Calculated properties

Zr2SeTe3 [Pm]
functional: r2SCAN+D3(BJ)
energy of formation: -1.18 eV/atom

Nb2PdS2Se4 [C2/m], two-dimensional crystal, 1 layer
functional: HSE06 hybrid DFT
remark: doubtful: it includes the strain energy of another functional's geometry
energy of formation: -0.88 eV/atom

CaSnSr [Pnma]
functional: vdW-DF3-opt1
remark: doubtful: it includes the strain energy of another functional's geometry
energy of formation: -0.76 eV/atom

P5Ti4 [I4/m]
functional: GGA-PBEsol
energy of formation: -0.97 eV/atom

Bi2O9Si3 [P63/m]
functional: SevenNet-0 (machine-learned potential)
energy of formation: -2.31 eV/atom

Al5In2GaSb4As4 [P1]
functional: r2SCAN meta-GGA
energy of formation: -0.19 eV/atom

GeRhTi [P63/mmc]
functional: DFT-LDA
remark: doubtful: it includes the strain energy of another functional's geometry
energy of formation: -0.79 eV/atom

Fe4O11P2 [P-1]
functional: TM
remark: not the ground state; doubtful: it includes the strain energy of another functional's geometry
energy of formation: -1.66 eV/atom

W2SeTe3 [Cm]
functional: r2SCAN+SOC
remark: doubtful: it includes the strain energy of another functional's geometry
energy of formation: -0.17 eV/atom

GaHgITe [P3m1]
functional: r2SCAN+rVV10
energy of formation: -0.44 eV/atom

beta-Mn-type Al2CMo3
functional: MS1
remark: doubtful: it includes the strain energy of another functional's geometry
energy of formation: -0.14 eV/atom

HfLaN3Nb [P21/m]
functional: r2SCAN+SOC
remark: doubtful: it includes the strain energy of another functional's geometry
energy of formation: -1.60 eV/atom

Al8Co4Ir3Rh [P4/mmm]
functional: MACE-MPA-0 (machine-learned potential)
energy of formation: -0.79 eV/atom

Ag2Zr [I4/mmm]
functional: r2SCAN meta-GGA
energy of formation: -0.04 eV/atom

CuErPb [P63mc]
functional: SevenNet-0 (machine-learned potential)
energy of formation: -0.39 eV/atom

PdPt4RhTa6 [I4/mmm]
functional: LAK
remark: doubtful: it includes the strain energy of another functional's geometry
energy of formation: -0.52 eV/atom